compound; space group; case; method; remark; result
monoclinic HfO2; P21/c; Ru on Hf's site, net spin 2 μB at charge +2 and 3 μB at charge +1; HSE06; the host itself traps this carrier about as well; "(+2/+1) CTL above the VBM 0.47 eV; (+2/+1) CTL below the CBM 5.25 eV"
4H-CSi; P63mc, hexagonal; complex formed by carbon-site oxygen and carbon-site phosphorus, charge-state-specific ground-state geometry; DD-r2SCAN; "the pair may not be bound; its two charges lie on unlike sites or axes; not checked against measurements"; "(+3/+1) CTL above the VBM 1.40 eV; pressure derivative of the (+3/+1) level position above the valence-band maximum 6 meV/GPa; shift per unit pressure of the (+3/+1) trap depth measured from the conduction band edge, EC − ET -3 meV/GPa"